DFT results

AuSbS3 [Pmmm] by r2SCAN+rVV10 -> formation energy from the elements 0.0 eV/atom
Bi1 La1 Si1 V3 [Amm2] by r2SCAN -> formation energy from the elements -0.6 eV/atom
MnSi2Bi [P1] by r2SCAN+rVV10 -> formation energy from the elements -0.1 eV/atom
Cd2OTe [I-42d] by r2SCAN -> formation energy from the elements -0.8 eV/atom